Computed values

r²SCAN gives MoP [P-6m2] a ρ_ab (phonon-limited, 300 K) of 12.53 μΩ-cm, a c-axis resistivity due to electron-phonon scattering at 300 K of 9.103 μΩ-cm, an electron-phonon mass enhancement parameter λ of 0.278 and an electron mean free path at 300 K of 10.64 nm.